First-principles data

Q: What does CCSD(T)//PBE0-D3(BJ) give for the gas-phase reaction Mo(EtCp)(CO)2(NO) + H2 → MoH(CO)2(NO) + EtCpH (remark: not checked against measurements)?
A: The enthalpy of reaction at 298 K is 322.8 kJ/mol.

Q: What does ωB97M(2)//PBE0-D3(BJ) give for the gas-phase reaction Al(CH3CH(CH2)CH3)2(CH3) → Al(CH3CH(CH2)CH3)(CH3CHCH2)(CH3) + CH3 (remark: not checked against measurements)?
A: The enthalpy of reaction at 298 K is 327.4 kJ/mol.

Q: What does PW6B95-D3(BJ)//ωB97X-D3(BJ) give for InF3 + SiH2 → In(SiH2F)F2 (insertion, gas phase)?
A: The ΔH_rxn at 298 K is -366.0 kJ/mol.

Q: What does optB88-vdW//PBE0-D3(BJ) give for the gas-phase reaction vtms → SiH(CH3)3 + C2H2 (vtms: vinyltrimethylsilane, SiC5H12) (remark: not checked against measurements)?
A: The enthalpy of reaction at 298 K is 178.8 kJ/mol.